DFT results

NaBa4Ru3O12 [P6_3mc] by r2SCAN -> electron effective mass 5.80 m0